Simulation summary

## (0001) face of beta-Si$_3$N$_4$ carrying 6.0 NH$_2$ sites and 6.0 NH sites per nm², band of the less bonded N-H stretch of hydrogen-bonded NH2 bonded to Hf and Si (one mode per cell) at the reacting site before the step N-H* + N-HfCl3* → (N)2HfCl2* + HCl (earlier: HfCl4 binds at N-H and loses Cl as HCl), cell covering 1.5 square nanometres
rev-vdW-DF2 results
remark: such values missed their lab check in r2SCAN+rVV10
wave number (harmonic): 3364 cm⁻¹

## ordered Hf$_{0.5}$Zr$_{0.5}$O$_2$ (Pc, monoclinic), Sc–Ta defect pair (Sc$_{Hf}$–Ta$_{Hf}$), polar orthorhombic phase, Hf and Zr in alternate (001) planes, charge +1, spin 1/2, about C1 symmetry, nucleus: O with 2 Zr at 2.04 to 2.15 Å and 1 Hf at 2.15 Å, 2.76 Å from the atom with the most spin
DD-PBE0 on HSE06 geometries results
a$_{iso}$(¹⁷O): -4.84 MHz
¹⁷O anisotropic HFCC A$_{aniso}$ (A∥ = A$_{iso}$ + 2A_aniso): -4.64 MHz
¹⁷O C$_Q$: 2.14 MHz
spin-up minus spin-down electron count in the atom's Voronoi cell: 0.025 electrons

## gas-phase dissociation Sb(NEtMe)2(OH)⁻ → Sb(NEtMe)(OH) + NEtMe⁻
ωB97M-V//ωB97X-D3(BJ) results
remark: not checked against measurements; the ion is at best metastable
ΔE of dissociation at 0 K: 1.75 eV

## hydroxyl-covered α-Al$_2$O$_3$(1-102) bearing 4.1 bridging and 4.1 terminal OH per nm², C atom (in C2H6Al; bonded to 3 H and Al, and to Al of the surface) of reacted AlMe3 (split into C2H6Al (on Al and O) and CH3 (on Al)), θ = 0.82 nm⁻²
r2SCAN ΔSCF on r2SCAN+rVV10 geometries results
remark: not checked against measurements; other products may be lower
shift in C 1s binding energy from that of C bonded to 3 H and Al in gaseous trimethylaluminum (TMA): -0.66 eV
initial-state contribution to the C 1s core-level shift relative to C bonded to 3 H and Al in gas-phase AlMe3: 0.55 eV
relaxation part of the C 1s core-level binding-energy shift relative to C with 3 H and Al neighbors in isolated gas-phase trimethylaluminum: -1.21 eV

## Zn$_2$SiO$_4$ (amorphous), reaction Si-O + H2 → Si-H + H-O of one molecule with one Si-O bond, at one 1.62 Å bond of the attacked SiO4 unit, selected for low transition-state energy, the leaving O bound to 1 Si and 2 Zn at 120° and 141° from the bond
PBE0-D3(BJ) on r2SCAN+rVV10 geometries results
remark: a learned potential made the glass
calculated supercell bandgap at the Γ point prior to insertion of the molecule: 4.85 eV
calculated supercell band gap at Γ with the unreacted molecule nearby: 4.95 eV

## single interstitial Mo atom in a-ZrO$_2$, charge +3, Fermi level at the gap centre, ⟨lowest-energy site⟩ averaged over the simulation cells
HSE06 on r2SCAN geometries results
remark: not checked against measurements; a learned potential made the glass
solution energy (atomic Mo reference): -6.35 eV

## gallium arsenide GaAs (F-43m, cubic), Te on As's site at the Ga core of the perfect 60° dislocation, Burgers vector 1/2⟨110⟩, line along ⟨110⟩, glide plane (111), core structure: glide set, with a 5/7 ring and a single period, one defect per 16.0 Å of line
dielectric-dependent r2SCAN hybrid on r2SCAN geometries results
remark: the same calculation in r2SCAN missed its lab check in Si; includes the potential of a charged line, which depends on the cell
defect–dislocation binding energy for q = +1, positive for attraction: 0.34 eV

## gaseous Ru(NH2)(hfac)(CO)2, name: amidodicarbonyl(hexafluoroacetylacetonato)ruthenium
binary-encounter-Bethe (BEB) theory on G0W0 levels//ωB97X-D3(BJ) results
remark: not checked against measurements
peak value of the total electron ionisation cross-section Q$_{ion}$: 32.1 Å²
incident electron energy at maximum ionization cross section: 98 eV

## CH$_3$CH(CH$_3$)NCHCH$_3$* dissociating to CH$_3$CH(CH$_3$)NCCH$_3$* + H* on Al/Cu-terminated η2-CuAl(001) (b < c < a)
harmonic transition-state theory on rev-vdW-DF2 results
remark: this method missed its lab check on barriers
log10 k$_{fwd}$ (s⁻¹) at 200 °C: 10.0
log10 k$_{fwd}$ (s⁻¹) at 300 °C: 10.6
log10 k$_{fwd}$ (s⁻¹) at 400 °C: 11.0
lg(k$_{rev}$/s⁻¹) at 300 °C, site-normalised, unit coverages: 9.6
log10 of the fraction of gas-phase collisions with the surface that lead to reaction at 300 °C: 0.0

## second transition state in the aqueous cleavage of the Hf-O bond of Hf(OH)3-OY(OH)2(H2O) (a cluster model of doped or mixed HfO2) by H3PO4, 3 further explicit waters, etchant at 1 mol/L, a path on which the metal first binds the new group; at this point: H transfer
B3LYP-D4/C-PCM results
r(Hf–O_leaving): 2.311 Å
unsigned wavenumber of the imaginary mode: 751 cm⁻¹

## the reaction Mo(CH2CHCH2)Cp(CO)2* → Mo(cyclo[CCHCHCHCH])(CH2CHCH2)(CO)2* + H* on Mo(321) precovered with 10.8 H per nm², 1.67 nm² cell
r2SCAN+rVV10//rev-vdW-DF2 results
remark: the same calculation in rev-vdW-DF2 missed its lab check on clean surfaces' barriers; an adsorbate's ring lies on the surface, and has nearly left its metal; the barrier may be too high, as the path starts above the reactants' lowest state; the barrier may be too low, as DFT didn't follow the whole path
reaction barrier measured from the adsorbed reactant: 1.03 eV

## Sb_1 on Ag(100)
r2SCAN+rVV10 results
remark: this method missed its lab check on barriers
lowest hopping diffusion barrier: 0.772 eV
adatom–substrate atom exchange barrier: 0.712 eV